Simulation summary

Crystal  Symmetry  Theory  Result
AgHgBr3  Cmc21  r2SCAN+rVV10  ⟨V_Bader⟩(Ag) 20.1 Å3; ⟨V_Bader⟩(Hg) 24.7 Å3; ⟨V_Bader⟩(Br) 33.6 Å3
AgLaPdSi₂  #119  r2SCAN  ⟨V_Bader⟩(La) 21.1 Å3; ⟨V_Bader⟩(Pd) 19.8 Å3; ⟨V_Bader⟩(Ag) 18.6 Å3; ⟨V_Bader⟩(Si) 17.6 Å3
F₆FeY  #148  r2SCAN+U  ⟨V_Bader⟩(Y) 12.6 Å3; ⟨V_Bader⟩(Fe) 7.2 Å3; ⟨V_Bader⟩(F) 16.7 Å3
K5TeO6  C2/m  r2SCAN  ⟨V_Bader⟩(K) 20.0 Å3; ⟨V_Bader⟩(Te) 8.8 Å3; ⟨V_Bader⟩(O) 16.7 Å3
InK₆Sb₃  #1  r2SCAN+rVV10  ⟨V_Bader⟩(K) 26.0 Å3; ⟨V_Bader⟩(In) 35.0 Å3; ⟨V_Bader⟩(Sb) 67.9 Å3
Ru(SO4)2  C2/m  r2SCAN+rVV10  ⟨V_Bader⟩(Ru) 11.9 Å3; ⟨V_Bader⟩(S) 3.7 Å3; ⟨V_Bader⟩(O) 14.8 Å3
Nb₂Se₃  #12  r2SCAN  ⟨V_Bader⟩(Nb) 14.4 Å3; ⟨V_Bader⟩(Se) 25.0 Å3
GaMn₅Pt₆  #71  r2SCAN  ⟨V_Bader⟩(Mn) 10.2 Å3; ⟨V_Bader⟩(Pt) 19.1 Å3; ⟨V_Bader⟩(Ga) 10.9 Å3